* NiFe, (110) film, about 9 Å thick ({100} on the underlying cubic axes), with Ru for the outermost Fe: PBE net moment 1.33 μB per atom
* full-Heusler SnCo2Ti (1 1 0), 4.3 Å thick film: PBE net moment 0.03 μB per atom
* FeCoNi in P3m1, (11-20) surface, 6.1 Å film: LDA net moment 1.67 μB per atom
* CsCl-type CoSi: PBE net moment 0.28 μB per atom